We ran DFT-r2SCAN on K4GeO4 (P21/c) and found that its pressure derivative of the band gap is 107 meV/GPa, its theoretical dE_g/d ln V is -3.94 eV, its theoretical logarithmic volume derivative of the minimum direct bandgap is -4.04 eV and its hydrostatic bulk modulus is 36.7 GPa.